rhombohedral Zr<sub>2</sub>Co<sub>3</sub>Ni in R-3m, rhombohedral, +1.5% biaxial strain in (10-10), no Poisson relaxation
functional: optB88-vdW
calculated bandgap energy: 0.00 eV

orthorhombic MgAg<sub>2</sub>SnTe<sub>4</sub> in Aem2, orthorhombic
functional: HSE06
ΔE vs. I-4 order: 7.114 meV per atom

tetragonal NaBiS<sub>2</sub> in I4<sub>1</sub>/amd, tetragonal
functional: r²SCAN
volume per atom: 23.3 Å³ per atom

monoclinic ZrPd<sub>3</sub>Ge<sub>4</sub> in Pm, monoclinic
functional: r²SCAN
DOS near E<sub>F</sub> (about ±0.2 eV): 0.513 states/eV per atom

monoclinic Cs<sub>2</sub>BiSbO<sub>4</sub> in C2, monoclinic
functional: r²SCAN
average nearest-neighbor distance at the 6-coordinate Cs site: 3.179 angstrom

monoclinic ordered Si<sub>1.5</sub>Ge<sub>0.5</sub>C in Cm, monoclinic
functional: PBEsol
DOS near E<sub>F</sub> (about ±0.4 eV): 0.137 states/eV per atom

tetragonal CoPt<sub>3</sub>Al<sub>2</sub> in P4mm, tetragonal
functional: LDA
remark: doubtful
spin polarisation near the Fermi level: -27.38 %
largest local spin magnetic moment μ<sub>spin</sub>: 0.390 μ_B

trigonal GaB<sub>2</sub>NAs<sub>2</sub> in P3m1, trigonal
functional: r²SCAN
E<sub>f</sub>: -0.26 eV/atom

monoclinic In<sub>2</sub>SnF<sub>6</sub> in C2/m, monoclinic
functional: HSE06
calculated bandgap energy: 2.66 eV

tetragonal MgMnCu<sub>4</sub>Al<sub>2</sub> in P4/mmm, tetragonal
functional: r²SCAN
remark: not the ground state
ρ: 6.021 g/cc
average distance from each atom to its closest neighbor: 2.575 angstrom
unit cell dimension a: 4.260 angstrom
c-axis lattice parameter: 5.888 angstrom
mean first-shell distance at the Al site: 2.698 angstrom

cubic Ru<sub>7</sub>Co in Fm-3m, cubic, +1.6% equibiaxial strain in (001)
functional: HSE06
calculated bandgap energy: 0.00 eV

trigonal GeSc<sub>4</sub>Se<sub>7</sub> in P-3m1, trigonal, under uniaxial strain of +2.25% in the [11-20] direction
functional: LDA
volume per atom: 22.5 Å³ per atom

monoclinic Pb<sub>2</sub>Ag<sub>2</sub>Bi<sub>2</sub>Se<sub>3</sub>S<sub>3</sub> in Pm, monoclinic
functional: PBEsol
electron band mass: 0.21 m0

monoclinic Lu<sub>6</sub>O<sub>3</sub>N<sub>2</sub> in C2/m, monoclinic, +1.5% biaxial strain in (100), no Poisson relaxation
functional: HSE12
DOS near E<sub>F</sub> (about ±0.4 eV): 0.278 states/eV per atom

tetragonal Fe<sub>4</sub>CoNi<sub>3</sub> in P4mm, tetragonal, +3% equibiaxial strain in (100)
functional: PBEsol
calculated bandgap energy: 0.00 eV

LaPtSbO6 in P-31c
functional: PBEsol
ΔE vs. P312 order: -0.177 meV per atom

NiAs-type SnAu
functional: r²SCAN
bulk modulus B: 87 GPa

Ta3FeCo7Sn in R3m, at 6 GPa
functional: PBEsol
DOS near E<sub>F</sub> (about ±0.4 eV): 1.240 states/eV per atom
spin polarisation near the Fermi level: -20.31 %
largest local spin magnetic moment μ<sub>spin</sub>: 1.489 μ_B

tetragonal YScPt<sub>2</sub> in P4/mmm, tetragonal
functional: PET-OMAD-S (machine-learned potential)
Voigt–Reuss–Hill shear modulus: 40.05 GPa
modulus of elasticity (Hill average): 108.4 GPa
c<sub>11</sub>: 160.6 GPa
c<sub>12</sub>: 99.34 GPa
c<sub>13</sub>: 102.8 GPa
c<sub>33</sub>: 181.6 GPa

trigonal Nb<sub>2</sub>Mo<sub>2</sub>CN<sub>3</sub> in P3m1, trigonal
functional: WC
DOS near E<sub>F</sub> (about ±0.2 eV): 0.405 states/eV per atom

tetragonal GaAl<sub>4</sub>P<sub>4</sub>As in I-4, tetragonal
functional: PBEsol
calculated bandgap energy: 1.43 eV

monoclinic Cu<sub>5</sub>Au<sub>5</sub>Sn<sub>2</sub> in P2, monoclinic, P = 10 GPa
functional: HSEsol
DOS near E<sub>F</sub> (about ±0.4 eV): 0.218 states/eV per atom

Rh4CuZnGa2 in P4/mmm, P4/mmm order with 67% unlike pairs
functional: PBEsol
DOS near E<sub>F</sub> (about ±0.4 eV): 0.711 states/eV per atom
relative energy taking the P4/mmm atomic ordering with 100% unlike-species pairs as zero: 19.44 meV per atom

orthorhombic Mg<sub>2</sub>CdY<sub>3</sub>Cu<sub>3</sub> in Amm2, orthorhombic
functional: PBEsol
DOS near E<sub>F</sub> (about ±0.2 eV): 0.799 states/eV per atom

tetragonal Ag<sub>2</sub>ScGaS<sub>4</sub> in I-42m, tetragonal
functional: MACE-MPA-0 (machine-learned potential)
E<sub>f</sub>: -0.80 eV/atom

orthorhombic Mn<sub>3</sub>FeHg<sub>2</sub>Al<sub>2</sub> in Fmmm, orthorhombic
functional: r²SCAN
remark: doubtful
E<sub>f</sub>: 0.00 eV/atom

orthorhombic Hf<sub>3</sub>Mn<sub>5</sub>Zn<sub>2</sub> in Amm2, orthorhombic
functional: PBEsol
remark: doubtful
ρ: 11.12 g/cc
average distance from each atom to its closest neighbor: 2.511 angstrom
unit cell dimension a: 3.069 angstrom
unit-cell parameter b: 4.219 angstrom
c-axis lattice parameter: 21.71 angstrom
average nearest-neighbor distance at the 12-coordinate Mn site: 2.720 angstrom

tetragonal AgZn<sub>2</sub>AlTe<sub>4</sub> in I-42m, tetragonal
functional: MS-PBEl
remark: doubtful: it includes the strain energy of another functional's geometry
E<sub>f</sub>: -0.41 eV/atom

monoclinic Co<sub>3</sub>PtCu<sub>4</sub> in P2/m, monoclinic
functional: EAM (force field)
volume per atom: 11.7 Å³ per atom

cubic NaBi<sub>2</sub> in Fd-3m, cubic
functional: LDA
remark: doubtful: it includes the strain energy of another functional's geometry
E<sub>f</sub>: -0.18 eV/atom

Li2AgAsSeS3 in Cm
functional: mBEEF
strong optical absorption onset E<sub>onset</sub> at 10 μm⁻¹: 2.003 eV
power reflection coefficient at 589 nm: 29.03 %
refractive index at a wavelength of 589 nm: 3.123
extinction coefficient k at 589 nm: 0.775
refractive index at a wavelength of 193 nm: 2.480
extinction coefficient k at 193 nm: 0.931

HfMo3Se2Te6 in P3m1, +1.2% uniaxial strain along [0001]
functional: r²SCAN+rVV10
volume per atom: 25.8 Å³ per atom